PBEsol run on CeNiAl3Si [Cm] finished: energy of mixing ΔE_mix (reference states: CeNiAl4 and CeNiSi4, both in space group Cmcm) = -20.74 meV atom⁻¹